Computed values

The etch step (*Si)SiBr3 + HBr(g) → *SiH + SiBr4(g) (HBr breaking the last Si-Si back bond; once the site has reacted with 2 HBr) on Si(111) surface with each topmost Si atom bonded to one H atom (A$_{cell}$ = 1.15 nm²) was studied in r2SCAN+rVV10 (remark: may include the relief of strain in an etched pit), where its change in the cell's outward dipole (after the step, with any gaseous product gone, from the surface before the step) equals 0.21 e Å.

Within r2SCAN+rVV10, the etch step (*Si)SiCl3 + HCl(g) → *SiH + SiCl4(g) (HCl breaking the last Si-Si back bond; once the site has reacted with 2 HCl) on chlorine-passivated Si$_{0.5}$Ge$_{0.5}$(100)-2×1 surface with a single Cl bonded to every dimer atom (before its 2.38 Å bond breaks, the reacting Si has bonded neighbors Cl at 2.04, 2.04, 2.04 Å and Si at 2.38 Å, simulation cell area 1.22 nm²) (remark: includes the strain of a crowded layer; one random arrangement of the alloy) is found to have a change in the cell's outward dipole (at the transition state, from the surface before the step) of 0.04 e Å, a Hirshfeld charge of the reacting Cl atom (at the transition state) of -0.10 e and a Hirshfeld charge of the reacting H atom (at the transition state) of -0.02 e.